First-principles data

formula & case & theory & remark & result \\
\hline
P21/c HfO$_2$ with 25% of the cations replaced by Ge & cell and ions relaxed to zero stress, single Hf$_{24}$Ge$_8$O$_{64}$ SQS cell & r2SCAN & the monoclinic phase is strongly distorted & mean static dielectric constant at fixed strain 21.6; smallest eigenvalue of the static ε$_r$ tensor at zero strain change 15.4; intermediate principal clamped static permittivity ε^S 20.2; highest principal static k value at fixed strain 29.0 \\
pristine Co(0001) compared to a-SiO$_2$ with a surface OH density of 4.1 per nm² & initial uptake of HfCl4 after the inhibitor ethanol (100 Pa; a full layer wherever it stays), precursor pressure at the surface 10 Pa & transition-state theory on rev-vdW-DF2//r2SCAN+rVV10 (no better than guessing on published processes) & this method missed its lab check on sticking probabilities; first steps on ideal surfaces, not a film's selectivity; one patch of a glass that a learned potential made; the limits are for a further step that takes 1 s or no time; the slab has a lower form; this approach missed its lab check on selectivity; uptake on Co(0001) is rough & lower limit of log10 r$_{uptake}$(Co(0001)) − log10 r$_{uptake}$(SiO$_2$) at 150 °C -11.9; lower limit of log10 r$_{uptake}$(Co(0001)) − log10 r$_{uptake}$(SiO$_2$) at 250 °C -12.4; lower limit of log10 r$_{uptake}$(Co(0001)) − log10 r$_{uptake}$(SiO$_2$) at 350 °C -12.3; upper end of the range of log10(rate on Co(0001) / rate on SiO$_2$) for uptake at 150 °C -9.0; upper end of the range of log10(rate on Co(0001) / rate on SiO$_2$) for uptake at 250 °C -7.7; upper end of the range of log10(rate on Co(0001) / rate on SiO$_2$) for uptake at 350 °C -6.5 \\